r²SCAN+rVV10 gives AsO2 (P-1, No. 2) an elastic stiffness constant C44 of 32.2 GPa, an elastic stiffness constant C55 of 33.4 GPa, an elastic stiffness constant C66 of 21.3 GPa, an elastic stiffness constant C14 of -2.0 GPa, an elastic stiffness constant C15 of 4.4 GPa and an elastic stiffness constant C16 of -1.4 GPa.
r2SCAN predicts that YNi4Zn8 (I4/mmm, No. 139) has an elastic stiffness constant C11 of 244 GPa, an elastic stiffness constant C12 of 64.0 GPa, an elastic stiffness constant C13 of 71.9 GPa, an elastic stiffness constant C33 of 229 GPa, an elastic stiffness constant C44 of 46.4 GPa and an elastic stiffness constant C66 of 26.2 GPa.